Calculated properties

Crystal & Space group & Case & Method & Remark & Maximum local spin moment [μ_B] \\
\hline
BiIrO$_{6}$Sr$_{2}$ & P$\bar{1}$ & - & HSEsol & not the ground state; doubtful & 1.016 \\
KCr5S8 & C2/m & - & DFT (PBEsol) & not the ground state & 2.760 \\
B2 C8 N8 Zn1 & - & neutral missing carbon atom (site 1 of 2) in a sheet, simulation box of 19 atoms & DFT (r2SCAN) & doubtful: two programs disagree under PBEsol & 1.272 \\
GdO$_{2}$Rb & R$\bar{3}$m & (11$\bar{2}$0) facet, t$_{film}$ = 3.5 Å & DFT-LDA & - & 6.812 \\
Mn$_{2}$O$_{6}$SnZn & R3 & - & r²SCAN+rVV10 & - & 4.072 \\
MnFe2Al & I4/mmm & - & optPBE-vdW & - & 2.109 \\
AuCl$_{2}$IRb$_{4}$ & P2/m & sulfur substitutional on chlorine (site 2 of 2), substituted fraction x = 1/8 & N12 & doubtful: differences from other cells or methods may come from unequal k-meshes, smearings or other settings & 0.510 \\
EuCl2 & Pnma & (010) surface, 6.6 Å film & DFT (PBEsol) & - & 6.872 \\
BaCrS$_{2}$ & P4/nmm & (100) facet, t$_{film}$ = 6.8 Å & HISS & - & 3.484 \\
CoGeNiZn & F$\bar{4}$3m & (110) facet, t$_{film}$ = 6.0 Å & HSE12s & - & 1.950 \\
Ga16BiSe15 & P3m1 & - & r²SCAN0 & doubtful: the run may have ended in a false, metastable or unconverged electronic or spin state & 0.000 \\
CoCu$_{4}$S$_{7}$Si$_{2}$ & C2 & - & MS1 & not the ground state & 2.376 \\
HfTiI6 & P-31m & - & HISS & doubtful: the cells may differ in a second way, such as a distortion that only some of them made, so their differences needn't come from the stated change & 0.709 \\
strontium orthovanadate (Sr$_{3}$V$_{2}$O$_{8}$) & R$\bar{3}$m & tin substitutional on vanadium, 12.5% Sn doping & TASK & doubtful: the cell's symmetry or starting geometry may have kept it from a lower structure & 0.306 \\
manganese orthogermanate (Mn$_{2}$GeO$_{4}$) & Pbam & (010) facet, t$_{film}$ = 13.9 Å & DFT (r2SCAN) & not the ground state; doubtful: the result may have an error that comes from the set-up or the analysis & 4.337 \\
AuClRb$_{2}$ & R$\bar{3}$m & sulfur substitutional on chlorine, substituted fraction x = 1/7 & hybrid DFT (HSE06) & doubtful: two programs disagree under PBEsol & 0.873 \\
FPrS & P4/nmm & - & DFT-LDA & - & 1.971 \\
B$_{2}$MnO$_{6}$Ti & R$\bar{3}$ & - & AK13 & - & 4.664 \\
WVO4 & Pmn21 & (100) surface, 5.6 Å film & hybrid DFT (HSE06) & - & 1.545 \\
In$_{8}$O$_{19}$PZn$_{8}$ & R3m & - & PBEsol+U & doubtful: the moment doesn't fit the electron count, so bands are partly filled on this k-mesh & 0.211 \\
BaO$_{5}$Pr$_{2}$Zn & I4/mcm & - & hybrid DFT (HSE06) & - & 1.879 \\
CrNbTe$_{5}$ & P2$_{1}$/m & (010) facet, t$_{film}$ = 5.7 Å & DFT (r2SCAN) & - & 3.640 \\
Fr4ZnP2 & R-3m & neutral Zn vacancy, 28-atom cell & hybrid DFT (HSE06) & doubtful: differences from other cells or methods may come from unequal k-meshes, smearings or other settings & 0.758 \\
Mg$_{2}$MnPd$_{3}$ & P$\bar{3}$m1 & (10$\bar{1}$0) facet, t$_{film}$ = 3.8 Å & DFT (PBEsol) & not the ground state; doubtful: the result may have an error that comes from the set-up or the analysis & 4.093 \\
I$_{6}$Rb$_{2}$Re & Fm$\bar{3}$m & (111) facet, t$_{film}$ = 6.5 Å & HSE12 & not the ground state & 2.480 \\
NaRuF6 & R-3 & - & WC & - & 1.996 \\
BaCu$_{4}$O$_{4}$ & P4/nbm & - & hybrid DFT (HSE06) & - & 0.463 \\
Ca$_{4}$FeO$_{5}$ & I4/m & (100) facet, t$_{film}$ = 7.3 Å & hybrid DFT (HSE06) & - & 3.523 \\
BaY2NiO5 & Immm & - & DFT (r2SCAN) & not the ground state & 1.625 \\
FeIO$_{6}$Rb & P312 & (11$\bar{2}$0) facet, t$_{film}$ = 10.1 Å & DFT (r2SCAN) & - & 3.194 \\
Al2AsSb & P3m1 & neutral Sb vacancy (site 1 of 2), 32-atom cell & DFT (r2SCAN) & - & 0.192 \\
Co$_{7}$Fe$_{5}$ & P3m1 & - & HISS & - & 3.135 \\